Calculated properties

Formula & Case & Theory & Remark & ΔφBn on switching P from pointing toward the electrode to pointing away from it [eV] \\
\hline
a shorted capacitor of polar (Pca21) Hf0.5Zr0.5O2 (001) between Mo(110) electrodes & 8 cation planes thick, ordered alloy, bcc Mo strained to fit the film, abrupt single-domain model, polarization counted from cubic fluorite, with W in place of the metal of the electrode's first plane at its top interface, at the bottom electrode & LDA on r2SCAN+rVV10 geometries & the same calculation in r2SCAN+rVV10 missed its lab check; includes any change in the interface's bonding & -0.04 \\
a shorted capacitor of polar (Pca21) Hf0.5Zr0.5O2 (001) between W(110) electrodes & 8 cation planes thick, ordered alloy, at +2% biaxial strain, bcc W strained to fit the film, abrupt single-domain model, polarization counted from cubic fluorite & PBEsol on r2SCAN+rVV10 geometries & the same calculation in r2SCAN+rVV10 missed its lab check; includes any change in the interface's bonding & -0.60 \\